{"formula": "TiZrO₄", "sg": "Pmn2₁", "case": "(100) slab, d_slab = 5.8 Å", "xc": "PBE", "EA [eV]": 3.54}
{"formula": "SnGe", "sg": "P3m1", "case": "(11-20) surface, 4.3 Å film, hydrogen-capped", "xc": "PBEsol", "EA [eV]": 3.46}